Crystal & Symmetry & System & Theory & Remark & Result \\
\hline
MnFe5P & P4/mmm & - & PBEsol+DMFT & - & largest lasting moment of a d shell in the paramagnet 0.828 μB; largest instantaneous moment of a d shell 2.193 μB; mass enhancement of the quasiparticles 1.986 \\
Ti2Pt & I4/mmm, #139 & - & PBEsol+DMFT & - & largest lasting moment of a d shell in the paramagnet 0.064 μB; largest instantaneous moment of a d shell 1.631 μB; mass enhancement of the quasiparticles 1.134 \\
FeC2N2S2 & C2/m, #12 & - & PBEsol+DMFT & not the ground state & largest lasting moment of a d shell in the paramagnet 3.762 μB; largest instantaneous moment of a d shell 3.804 μB \\
TiPt2In & P4/mmm, #123 & on the lattice of ScPt2In & PBEsol+DMFT & - & largest lasting moment of a d shell in the paramagnet 0.200 μB; largest instantaneous moment of a d shell 1.565 μB; mass enhancement of the quasiparticles 1.143 \\
Fe4SbAs & Imma, #74 & - & PBEsol+DMFT & - & largest lasting moment of a d shell in the paramagnet 2.475 μB; largest instantaneous moment of a d shell 2.702 μB \\
ZrTi5O3 & P31m & - & PBEsol+DMFT & - & largest lasting moment of a d shell in the paramagnet 0.073 μB; largest instantaneous moment of a d shell 1.576 μB; mass enhancement of the quasiparticles 1.195 \\
NbIrAgAl & F-43m & - & PBEsol+DMFT & - & largest lasting moment of a d shell in the paramagnet 0.078 μB; largest instantaneous moment of a d shell 1.724 μB; mass enhancement of the quasiparticles 1.082 \\
RuPdSi & F-43m, #216 & - & PBEsol+DMFT & - & largest lasting moment of a d shell in the paramagnet 0.127 μB; largest instantaneous moment of a d shell 1.459 μB; mass enhancement of the quasiparticles 1.157 \\
NbRu2Ni & P4/mmm & - & PBEsol+DMFT & - & largest lasting moment of a d shell in the paramagnet 0.132 μB; largest instantaneous moment of a d shell 1.706 μB; mass enhancement of the quasiparticles 1.219 \\
CoB & P-6m2 & - & PBEsol+DMFT & - & largest lasting moment of a d shell in the paramagnet 0.102 μB; largest instantaneous moment of a d shell 1.405 μB; mass enhancement of the quasiparticles 1.286 \\
MnP2 & P6/mmm, #191 & - & PBEsol+DMFT & not the ground state & largest lasting moment of a d shell in the paramagnet 3.565 μB; largest instantaneous moment of a d shell 3.712 μB \\
BaMnWO6 & P312, #149 & -1% uniaxial strain along [11-20] & PBEsol+DMFT & - & largest lasting moment of a d shell in the paramagnet 2.941 μB; largest instantaneous moment of a d shell 3.146 μB \\